{"compound": "Al2AsSb", "space_group": "Pmc21", "method": "DFT-r2SCAN", "harmonic mean of the directional hole effective masses [m0]": 0.284}
{"compound": "In6TeS2Se3", "space_group": "Cm", "system": "sheet, 2 layers", "method": "rVV10", "harmonic mean of the directional hole effective masses [m0]": 5.584}
{"compound": "B4PAs2Sb", "space_group": "R3m, #160", "method": "DFT-r2SCAN", "harmonic mean of the directional hole effective masses [m0]": 0.267}
{"compound": "In4Al5GaAs8Bi2", "space_group": "C2, #5", "method": "DFT-r2SCAN", "harmonic mean of the directional hole effective masses [m0]": 0.104, "mixing enthalpy with respect to I-4m2 In2Al3As4Bi and I-4m2 In2Ga3As4Bi [meV per atom]": -2.306}
{"compound": "BaAl4O7", "space_group": "P63/m, #176", "method": "DFT-r2SCAN", "remark": "doubtful", "harmonic mean of the directional hole effective masses [m0]": 3.694}
{"compound": "SbSeO", "space_group": "C2, #5", "system": "ultrathin sheet, 4 ML", "method": "rVV10", "harmonic mean of the directional hole effective masses [m0]": 2.321}
{"compound": "MoO2Cl2", "space_group": "Cc", "method": "rVV10", "harmonic mean of the directional hole effective masses [m0]": 2.097}
{"compound": "GaAlSeS", "space_group": "P3m1, #156", "system": "ultrathin sheet, 2 ML", "method": "rVV10", "harmonic mean of the directional hole effective masses [m0]": 3.139}
{"compound": "MgPbSe2", "space_group": "R3m, #160", "method": "DFT (LDA)", "harmonic mean of the directional hole effective masses [m0]": 0.376}
{"compound": "Mg4SnTeSe4", "space_group": "Cm, #8", "method": "DFT-r2SCAN", "remark": "doubtful", "harmonic mean of the directional hole effective masses [m0]": 1.136}
{"compound": "Mg2Cd2Zn4Te3Se5", "space_group": "Pm, #6", "method": "DFT-r2SCAN", "harmonic mean of the directional hole effective masses [m0]": 0.362, "mixing enthalpy with respect to R3m MgCdZn2Te4 and R3m MgCdZn2Se4 [meV per atom]": 35.50}
{"compound": "Cd3ZnS4", "space_group": "Cm, #8", "method": "BLYP", "harmonic mean of the directional hole effective masses [m0]": 0.351}
{"compound": "HfTeSe4", "space_group": "P2/m, #10", "system": "ultrathin sheet, 3 ML", "method": "LAK", "remark": "doubtful", "harmonic mean of the directional hole effective masses [m0]": 0.267}
{"compound": "Sn2SSe3", "space_group": "Cm, #8", "method": "rVV10", "harmonic mean of the directional hole effective masses [m0]": 0.656, "Hill shear modulus [GPa]": 17.46, "Young's modulus E in the Hill approximation [GPa]": 44.85, "Poisson's ratio ν_H in the Hill approximation": 0.284}
{"compound": "manganese gallate (MnGa2O4)", "space_group": "C2/m, #12", "method": "DFT-r2SCAN", "remark": "not the ground state; doubtful", "harmonic mean of the directional hole effective masses [m0]": 1.517}
{"compound": "Ag3AuAl4S2Te6", "space_group": "P1", "method": "DFT-HSE06", "harmonic mean of the directional hole effective masses [m0]": 0.303}
{"compound": "Na2Li2PbSb2", "space_group": "R-3m, #166", "method": "optB88-vdW", "harmonic mean of the directional hole effective masses [m0]": 0.445}
{"compound": "La3AlGa4SnO14", "space_group": "P3, #143", "method": "EV93", "harmonic mean of the directional hole effective masses [m0]": 3.572}
{"compound": "Ba2SiSe5", "space_group": "Cm, #8", "method": "MVS", "harmonic mean of the directional hole effective masses [m0]": 0.817}
{"compound": "H8N2ClF", "space_group": "F-43m", "method": "MS2", "harmonic mean of the directional hole effective masses [m0]": 2.136}
{"compound": "As4SeS3Br4", "space_group": "Cm, #8", "method": "r²SCAN+D3(BJ)", "harmonic mean of the directional hole effective masses [m0]": 1.641}
{"compound": "WMo2S4Te2", "space_group": "Cm, #8", "system": "ultrathin sheet, 2 ML", "method": "r²SCAN+D3(BJ)", "harmonic mean of the directional hole effective masses [m0]": 1.721}
{"compound": "Bi8Te9S3", "space_group": "Pm, #6", "method": "r²SCAN+D3(BJ)", "harmonic mean of the directional hole effective masses [m0]": 0.275, "mixing enthalpy with respect to Pnma Bi2S3 and Pnma Bi2Te3 [meV per atom]": 24.09}
{"compound": "Rb2Ag2CdHgSe4", "space_group": "C222", "method": "DFT-r2SCAN", "remark": "doubtful", "harmonic mean of the directional hole effective masses [m0]": 1.463}